Calculated properties

When SiHI3 on Si-terminated HfSi(210) (b < c < a setting) is calculated with detailed balance with unit sticking on r²SCAN+rVV10//rev-vdW-DF2 (remark: the same calculation in rev-vdW-DF2 missed its lab check on binding energies; an adsorbate has partly split; some starts fell apart, so it may be short-lived), the log10(k_des/s⁻¹) at 200 °C is -9.0, the log10(k_des/s⁻¹) at 300 °C is -4.5 and the log10(k_des/s⁻¹) at 400 °C is -1.4.
When cyclo[CH2CH2CH2CH2CH2CH2CH2CH2] adsorbed on Pt(111) is calculated with detailed balance with unit sticking on r²SCAN+rVV10//rev-vdW-DF2 (remark: the same calculation in rev-vdW-DF2 missed its lab check on binding energies), the log10(k_des/s⁻¹) at 200 °C is 5.1, the log10(k_des/s⁻¹) at 300 °C is 7.1 and the log10(k_des/s⁻¹) at 400 °C is 8.4.
When Zr(CH3)2Cp2 adsorbed on Al-terminated D023-ZrAl3(110) is calculated with detailed balance with unit sticking on optB88-vdW//rev-vdW-DF2 (remark: the same calculation in rev-vdW-DF2 missed its lab check on binding energies), the log10(k_des/s⁻¹) at 200 °C is 10.1, the log10(k_des/s⁻¹) at 300 °C is 11.5 and the log10(k_des/s⁻¹) at 400 °C is 12.4.
When I atom adsorbed on the Al-terminated NiAl(100) surface is calculated with detailed balance with unit sticking on RPBE//rev-vdW-DF2 (remark: the same calculation in rev-vdW-DF2 missed its lab check on binding energies), the log10(k_des/s⁻¹) at 200 °C is -16.1, the log10(k_des/s⁻¹) at 300 °C is -10.9 and the log10(k_des/s⁻¹) at 400 °C is -7.3.
We ran detailed balance with unit sticking on r²SCAN+rVV10//rev-vdW-DF2 on the RuF3 adsorbate on the Al/Ru-terminated RuAl(110) facet (remark: the same calculation in rev-vdW-DF2 missed its lab check on binding energies; the slab's lower magnetic state isn't used) and found that its log10(k_des/s⁻¹) at 200 °C is -35.6, its log10(k_des/s⁻¹) at 300 °C is -26.1 and its log10(k_des/s⁻¹) at 400 °C is -19.4.